LaAlO$_{3}$ (amorphous), reaction Al-O + HF → Al-F + H-O of one molecule with one Al-O bond, at one 1.78 Å bond of the attacked AlO4 unit, selected for low transition-state energy, the leaving O bound to 3 Al and 1 La at 91°, 92° and 175° from the bond by PBE0-D3(BJ) on r²SCAN+rVV10 geometries (remark: the same calculation in r2SCAN+rVV10 missed its lab check on reaction energies; a learned potential made the glass; other bonds change too; the search is unsure in glasses with a metal; the molecule falls apart with no barrier; the attacked bond doesn't fully break) => energy of the product minus that of the free molecule plus the empty glass -1.54 eV
reaction SiHC(CH3)(NCH3)2* → Me-amd* + SiH* on Ni(111), Me-amd: N,N'-dimethylacetamidinate by r²SCAN+rVV10//rev-vdW-DF2 (remark: not checked against measurements) => reaction energy E$_{rxn}$, non-interacting separate adsorbates -1.50 eV
SrTiO$_{3}$ (amorphous), reaction Sr-O + H2 → Sr-H + H-O of one molecule with one Sr-O bond, at one typical 2.36 Å bond of the attacked SrO8 unit, leaving-group O attached to 1 Ti and 3 Sr, its other bonds at 102°, 110° and 118° to this one by r²SCAN on r²SCAN+rVV10 geometries (remark: the same calculation in r2SCAN+rVV10 missed its lab check on reaction energies; a learned potential made the glass; other bonds change too; the search is unsure in glasses with a metal; reducing the cations instead may be far more favourable; the attacked bond doesn't fully break) => energy of the product minus that of the free molecule plus the empty glass 1.58 eV
Langmuir–Hinshelwood step SiH$_{4}$* + Br* → SiH$_{3}$* + HBr* on the (321) surface of Mo precovered with 6.3 Br per nm², slab cell with a surface area of 1.11 nm² by RPBE//rev-vdW-DF2 (remark: not checked against measurements; the layer rearranges into a higher form than its reference, and a lower one may exist; an adsorbed state may be short-lived; it may split as it lands) => reaction energy E$_{rxn}$, non-interacting separate adsorbates 0.13 eV
the reaction NH* + O* → OH* + N* on Al/Cu-terminated η2-CuAl(001) (axes b < c < a) by rev-vdW-DF2 (remark: not checked against measurements) => reaction energy E$_{rxn}$, non-interacting separate adsorbates 0.57 eV
reaction Rh(EtCp)(chd)* → Rh(chd)* + (EtCp)* on Rh(100), chd: 1,3-cyclohexadiene by rev-vdW-DF2 (remark: this method puts whole depositions too far uphill) => reaction energy E$_{rxn}$, non-interacting separate adsorbates -2.87 eV
dissociation of adsorbed SiBrCl$_{2}$ into SiBrCl* and Cl* on Si-terminated Mo$_{5}$Si$_{3}$(110) by r²SCAN+rVV10//rev-vdW-DF2 (remark: not checked against measurements) => reaction energy E$_{rxn}$, non-interacting separate adsorbates -0.89 eV
elementary step CHNH* → HCN* + H* at the Al/Ru-terminated (110) surface of RuAl by RPBE//rev-vdW-DF2 (remark: not checked against measurements) => reaction energy E$_{rxn}$, non-interacting separate adsorbates -0.24 eV
Ge(110), with one F on each top Ge atom, etch step (*Ge)(*GeF)GeF2 + Cl(g) → (*Ge)GeClF2 + *GeF• (Cl• breaking the Ge-Ge chain bond; once the site has reacted with 1 F2), 1.36 nm² cell by r²SCAN+rVV10 (remark: not checked against measurements; without the halogen atom's spin-orbit coupling) => reaction energy from the separated reactants to the product -1.96 eV
reaction Ti(N(CH3)2)3* → Ti(N(CH3)2)2* + N(CH3)2* on Si/Ti-terminated C54-TiSi2(131) (axes a < b < c) by r²SCAN+rVV10//rev-vdW-DF2 (remark: this method puts whole depositions too far uphill) => reaction energy E$_{rxn}$, non-interacting separate adsorbates -0.09 eV
bare Pt(111), reaction WCl4* → WCl3* + Cl* (further dissociation; following WCl5 → WCl4* + Cl*; the grafted W is bonded to three Pt of the surface), 1.07 nm² cell by RPBE//r²SCAN+rVV10 (remark: not checked against measurements; its electronic state is in doubt) => ΔE$_{rxn}$ -0.01 eV
hydrogenated amorphous silicon carbide (SiC:H) with 42% H (modelled as Si40C44H60), reaction Si-CH3 + H2S → Si-SH + CH4 of one molecule with one Si-CH3 bond, mean over 3 typical bonds by r²SCAN+rVV10 (remark: this method missed its lab check on reaction energies; the glass is a bond-switching model) => energy of reaction (referenced to the free gas and pristine glass, with the byproduct desorbed to the gas phase, negative when favorable) -0.87 eV
β-Si$_{3}$N$_{4}$(10$\bar{1}$0) with 4.5 × 10¹⁴ NH$_{2}$/cm² and 4.5 × 10¹⁴ NH/cm², etch step (*N)3SiF + HCl(g) → (*N)2SiClF + *NH (HCl breaking the Si-N back bond), A$_{cell}$ = 1.32 nm² by HSE06-D3(BJ)//r²SCAN+rVV10 with a CCSD(T) cluster correction (remark: not checked against measurements) => reaction energy from separated reactants to product 0.58 eV
reaction Hf(N(CH3)2)3(NH2)* + H* → Hf(N(CH3)2)2(NH2)* + HN(CH3)2* on Hf/N-terminated HfN(100) by RPBE//rev-vdW-DF2 (remark: this method puts whole depositions too far uphill) => reaction energy E$_{rxn}$, non-interacting separate adsorbates 1.24 eV
the reaction H2* + Cl* → HCl* + H* on Al-terminated Ni2Al3(10-11) by RPBE//rev-vdW-DF2 (remark: not checked against measurements) => reaction energy E$_{rxn}$, non-interacting separate adsorbates 1.41 eV
reaction Cu(hfac)(vtms)* + H* → Cu(vtms)* + Hhfac* on Cu(111), Hhfac: hexafluoroacetylacetone (enol), hfac: hexafluoroacetylacetonate, vtms: vinyltrimethylsilane, SiC5H12 by RPBE//rev-vdW-DF2 (remark: this method puts whole depositions too far uphill) => reaction energy E$_{rxn}$, non-interacting separate adsorbates -0.31 eV
cyclo[CH$_{2}$CH$_{2}$CH$_{2}$CH$_{2}$CH$_{2}$CH$_{2}$]* + * → cyclo[CH$_{2}$CH$_{2}$CH$_{2}$CH$_{2}$CH$_{2}$CH]* + H* over Ir(100) by RPBE//rev-vdW-DF2 (remark: not checked against measurements) => reaction energy E$_{rxn}$, non-interacting separate adsorbates 0.05 eV
Si(110) with a single fluorine atom chemisorbed on each first-layer silicon atom, etch step (*Si)(*SiF)SiF2 + F2(g) → (*Si)SiF3 + *SiF2 (F2 breaking the Si-Si chain bond; once the site has reacted with 1 F2), A$_{cell}$ = 1.25 nm² by HSE06-D3(BJ)//r²SCAN+rVV10 with a ωB97M-V cluster correction (remark: not checked against measurements; a ligand bridges two atoms, which the equation doesn't show; the molecule's second half may instead land elsewhere or escape) => reaction energy from separated reactants to product -7.33 eV
the reaction SiCl3F* → SiCl2F* + Cl* on Si-terminated HfSi(210) (axes b < c < a) by optB88-vdW//rev-vdW-DF2 (remark: not checked against measurements) => reaction energy E$_{rxn}$, non-interacting separate adsorbates -2.16 eV
fluorosilicate glass (SiOF) with 7% F (modelled as Si36F8O68), reaction Si-F + H2S → Si-SH + HF of one molecule with one Si-F bond, at one 1.58 Å bond picked as typical, with the attacked Si bonded to F at 1.58, O at 1.61, O at 1.61 and O at 1.61 Å, and the leaving F to 1 Si by PBE0-D3(BJ) on r²SCAN+rVV10 geometries (remark: the same calculation in r2SCAN+rVV10 missed its lab check on reaction energies; the glass is a bond-switching model) => energy of reaction (referenced to the free gas and pristine glass, with the byproduct desorbed to the gas phase, negative when favorable) 0.80 eV
the reaction CH3OH* → CH3O* + H* on Ru(10-15) precovered with 1.8 (EtCp) per nm², 1.69 nm² cell by RPBE//rev-vdW-DF2 (remark: not checked against measurements) => reaction energy E$_{rxn}$, non-interacting separate adsorbates -0.97 eV
CH$_{2}$CCHNH$_{2}$* dissociating to CH$_{2}$CCHNH* + H* on Al/Cu-terminated θ-CuAl$_{2}$(101) by r²SCAN+rVV10//rev-vdW-DF2 (remark: not checked against measurements) => reaction energy E$_{rxn}$, non-interacting separate adsorbates -0.36 eV
the reaction SiH2I2* → SiHI2* + H* on Ni-terminated δ-Ni2Si(100) (axes b < a < c) precovered with 5.7 CO per nm², 1.05 nm² cell by rev-vdW-DF2 (remark: not checked against measurements; the layer rearranges into a higher form than its reference, and a lower one may exist; it may split as it lands) => reaction energy E$_{rxn}$, non-interacting separate adsorbates -0.29 eV
bond scission in adsorbed CH$_{2}$C(CH$_{2}$)N yielding CH$_{2}$C(CH)N* + H* on the Ni/Si termination of NiSi(010) (Miller indices for b < a < c) by RPBE//rev-vdW-DF2 (remark: not checked against measurements) => reaction energy E$_{rxn}$, non-interacting separate adsorbates 0.66 eV